Calculated properties

With r²SCAN with spin–orbit coupling, we obtain for TiLi₄Te₃O₁₂ [P2] a SOC-induced valence-band spin splitting of 3 meV and a spin splitting of the conduction band of 0.00 meV.

With r²SCAN shifted to the HSE06 gap, we obtain for NbCu₃Te₂S₂ [Cmm2] a refractive index along the a axis at 589 nm of 3.54, an index of refraction for b-polarized light (589 nm) of 3.15 and a refractive index n in the crystallographic c direction at λ = 589 nm of 3.20.

Calculations on cesium rubidium silver fluoride (Cs₄RbAg₃F₁₂) [I4/mmm] with HSE yield a maximum absolute site-projected moment within Ag spheres of 0.76 Bohr magnetons and a maximum absolute site-projected moment within F spheres of 0.19 Bohr magnetons.

Calculations on the Ba-Pt-Bi compound BaPtBi₂ [Cmmm] with r²SCAN+rVV10 yield an ε_2 at 3 eV excluding the intraband (Drude) term of 11 and an ε_2 at 5 eV excluding the intraband (Drude) term of 8.6.